| compound | symmetry | system | method | remark | result |
|---|---|---|---|---|---|
| P63/mmc Nb2AlC(0001) on P63/mmc Ru(0001) | - | - | r2SCAN+rVV10 | - | interfacial work of separation 5.87 J/m²; minimum interfacial distance 2.53 angstrom; V_CPD -0.326 eV |
| ZnCN2 | I-42d | - | an estimate of the branch point (r2SCAN) | - | branch-point energy EBP above the valence-band edge 1.73 eV |
| KN3(112) grown on Ag2ZnSnS4(001) | - | - | r2SCAN+rVV10 | - | interfacial work of separation 0.465 J/m²; minimum interfacial distance 2.39 angstrom; dipole-induced potential shift at the interface -0.990 eV |
| Ba3P2O8(0001) on Bi2Te2S(0001) | - | - | r2SCAN+rVV10 with HSE06 band edges | - | valence-band offset (Ba3P2O8 minus Bi2Te2S) -0.304 eV; conduction-band offset (Ba3P2O8 minus Bi2Te2S) 6.52 eV |
| PdMnGe | No. 189 | (10-11) surface plane | r2SCAN meta-GGA | - | E_surf 1.14 J/m² |
| WSTe/MoSi2N4 vdW heterojunction | - | - | r2SCAN+rVV10 | - | areal binding energy 19.6 meV/Å²; interlayer separation 3.62 angstrom; interface dipole (ID) 0.115 eV |
| P63/mmc Ru(0001) on I-4 InPS4(100) | - | - | r2SCAN+rVV10 | this method failed a lab check: work of separation | interfacial work of separation 2.13 J/m² |
| Hf(0001) grown on hexagonal Si3N4(10-10), lattice match 2 | - | - | r2SCAN+rVV10 | - | minimum interfacial distance 2.12 angstrom; dipole-induced potential shift at the interface -0.377 eV |
| LaNi2(100) grown on MgAu(100) | - | - | r2SCAN+rVV10 | - | interfacial work of separation 2.70 J/m²; minimum interfacial distance 2.52 angstrom; V_CPD -1.32 eV |
| LaNbO4(010) on cubic C(111) | - | - | r2SCAN+rVV10 with HSE06 band edges | - | valence-band offset (LaNbO4 minus C) -2.56 eV; conduction-band offset (LaNbO4 minus C) -2.60 eV |
| interface between a-Nb0.5Si0.5O1.37N0.59 and GaN | - | - | r2SCAN meta-GGA | a learned potential made the glass | volumetric mass density of the gate dielectric 3.35 g/cc; insulator ε∞ 3.84 |
| BiClTe on TeO2 | - | - | HSE06 with r2SCAN's spin-orbit shift | - | computed bandgap of TeO2 3.67 eV; computed bandgap of BiClTe 1.54 eV |
| WSi2 contact to Si(001), with segregated Sb | - | - | r2SCAN with HSE06 band edges | this method failed a lab check: a barrier's change on adding atoms | electron barrier height 0.421 eV; hole barrier height 0.698 eV |
| hexagonal BN(0001) on HgCdTe2(100) [zincblende (110)], lattice match 2 | - | - | r2SCAN+rVV10 with HSE06 band edges | - | valence-band offset (BN minus HgCdTe2) -1.62 eV; conduction-band offset (BN minus HgCdTe2) 3.47 eV |
| P63/mmc LiO(10-10) on Cmce LaOS(110) | - | - | r2SCAN+rVV10 with HSE06 band edges | - | valence-band offset (LiO minus LaOS) -2.48 eV; conduction-band offset (LiO minus LaOS) -0.627 eV |
| HfRu/a-Al2O3 gate stack | - | - | r2SCAN meta-GGA | a learned potential made the glass; this method failed a lab check: effective work function on HfO₂ | eWF 3.64 eV |
| CaZn2P2(0001) grown on SiO2(001) (P41212) | - | - | r2SCAN+rVV10 | - | minimum interfacial distance 1.85 angstrom |
| Cu2SiSe3(010) grown on YF3(010) | - | - | r2SCAN+rVV10 | - | interfacial work of separation 0.319 J/m²; minimum interfacial distance 1.65 angstrom; dipole-induced potential shift at the interface 0.639 eV |
| La2SiO5(10-1) grown on K2HgO2(001) | - | - | r2SCAN+rVV10 | - | interfacial work of separation 0.386 J/m²; minimum interfacial distance 2.38 angstrom; dipole-induced potential shift at the interface 2.03 eV |
| TiS2(0001) on InP(110) | - | - | r2SCAN+rVV10 with HSE06 band edges | - | valence-band offset (TiS2 minus InP) 0.734 eV; conduction-band offset (TiS2 minus InP) -0.0331 eV |
| SrGeTeO6(0001) on WSe2(0001) | - | - | r2SCAN+rVV10 with HSE06 band edges | - | valence-band offset (SrGeTeO6 minus WSe2) -0.162 eV; conduction-band offset (SrGeTeO6 minus WSe2) 3.67 eV |
| Ag(111) on top of AlAsO4(0001) | - | - | r2SCAN+rVV10 with HSE06 band edges | this method failed a lab check: a barrier's change between two metals on one substrate | electron barrier height 1.14 eV; hole barrier height 5.09 eV |
| MgMoN2(10-12) on CuScO2(11-20) | - | - | r2SCAN+rVV10 with HSE06 band edges | - | valence-band offset (MgMoN2 minus CuScO2) 0.971 eV; conduction-band offset (MgMoN2 minus CuScO2) -1.40 eV |
| B2 MnNi | Pm-3m | - | r2SCAN meta-GGA | - | K0 151 GPa |